Computed values

Task: estimate the r2SCAN+U+rVV10 result for the (010) surface plane of nickel hydrazinium sulfate (Ni(N<sub>2</sub>H<sub>5</sub>)<sub>2</sub>(SO<sub>4</sub>)<sub>2</sub>) (P-1) (top layer H, then O).
Answer: filled surface states above valence top 0.12 eV and tensile surface stress averaged over directions 0.5 N/m

Q: What does DD-RSH-CAM give for B vacancy in CaMgB14 (Imma) (site 8h at 0 0.14 0.38)?
A: The transition level above valence band (0/-1) is 1.38 eV, the transition level below conduction band (0/-1) is 0.43 eV, the transition level above valence band (-1/-2) is 1.64 eV and the transition level below conduction band (-1/-2) is 0.18 eV.

Task: estimate the r2SCAN meta-GGA result for the (112) surface plane of V<sub>2</sub>W<sub>5</sub> (C2/m) (top layer V<sub>2</sub>W<sub>5</sub>, then V<sub>2</sub>W<sub>5</sub>).
Answer: tensile surface stress averaged over directions 4.6 N/m

Task: estimate the r2SCAN meta-GGA result for the (10-11) surface of C14 TiZn2 (P63/mmc) (ending in half a plane of Ti over 2 Zn and, on the other side, ending in half a plane of Ti over TiZn).
Answer: mean surface energy 1.82 J/m² and mean tensile surface stress averaged over directions 1.4 N/m

Task: estimate the r2SCAN meta-GGA result for a random alloy of Hf<sub>0.938</sub>Cr<sub>0.062</sub>O<sub>2</sub> (P2<sub>1</sub>/c).
Answer: mean sizes of spin moments in atomic spheres (Cr) 1.76 μB

Q: What does HSE06 hybrid DFT give for Sr-site La (La<sub>Sr</sub>) in strontianite (strontium carbonate)?
A: The transition level above valence band (+1/-1) is 4.65 eV and the transition level below conduction band (+1/-1) is 1.79 eV.

Q: What does r2SCAN meta-GGA give for a self-trapped electron in orthorhombic dicalcium stannide (remark: no self-trapped carrier was found)?
A: The trapping energy is 0.00 eV.

Task: estimate the r2SCAN+rVV10 with HSE06 band edges result for Ge on Sb's site in Sr5Al2Sb6 (Pnma) (site 8d at 0.17 0.56 0.17) (remark: further charges may be stable).
Answer: transition level above valence band (0/-1) 0.22 eV and transition level below conduction band (0/-1) 1.07 eV

Q: What does HSE06 hybrid DFT give for the (10-10) surface of wurtzite GaAs (P63mc) (ending in GaAs over GaAs, from the bulk band edges)?
A: The ionization energy is 5.2 eV.
In experiments on GaAs (F-43m), the ionisation energy is 5.56 eV.

Task: estimate the r2SCAN meta-GGA result for a dilute P solute in CaRu<sub>2</sub>Ge<sub>2</sub> (I4/mmm) (remark: it replaces Ge).
Answer: heat of solution at saturation -0.06 eV and change of volume -4.1 Å³ per solute atom

Task: estimate the HSE06 hybrid DFT result for a defect pair of a vacancy on the Si sublattice and Si-site vanadium in 4H-silicon carbide (remark: V_Si–v_Si(+1) can rearrange into a lower defect; V_Si–v_Si can rearrange into a lower defect; v_Si can rearrange into a lower defect).
Answer: binding energy (positive if they attract) (Fermi level at the valence band's top) 0.02 eV

Q: What does r2SCAN with HSE06 band edges give for In vacancy in Ca3InP3 (Pnma) (in the growth that favours it most) (remark: further charges may be stable)?
A: The formation energy with Fermi level in mid gap is 1.96 eV.

Task: estimate the r2SCAN meta-GGA result for a dilute Mo solute in NiPdSi<sub>2</sub> (P2<sub>1</sub>/m) (remark: it replaces Ni; with a chemical potential of -0.87 eV for the replaced atom).
Answer: heat of solution from its element 0.02 eV

Q: What does r2SCAN with HSE06 band edges give for a vacancy on the Sn sublattice (V<sub>Sn</sub>) in stannite CZTS (at the allowed chemical potentials that minimize its formation energy)?
A: The formation energy with Fermi level at valence band top (charge +2) is 3.01 eV, the formation energy with Fermi level at valence band top (charge -1) is 3.82 eV, the formation energy with Fermi level at valence band top (charge -2) is 4.94 eV and the formation energy with Fermi level at valence band top (charge -3) is 6.35 eV.

Q: What does r2SCAN with HSE06 band edges give for Se on the Al site (Se<sub>Al</sub>) in chalcopyrite silver aluminum selenide (I-42d) (at the allowed chemical potentials that minimize its formation energy)?
A: The formation energy with Fermi level in mid gap is 1.70 eV.

Q: What does DD-RSH-CAM give for interstitial Ge (Ge<sub>i</sub>) in magnesium orthogermanate (Mg<sub>2</sub>GeO<sub>4</sub>) (Imma) (remark: further charges may be stable)?
A: The transition level above valence band (+4/+2) is 4.95 eV, the transition level below conduction band (+4/+2) is 1.97 eV, the transition level above valence band (+2/0) is 5.47 eV and the transition level below conduction band (+2/0) is 1.44 eV.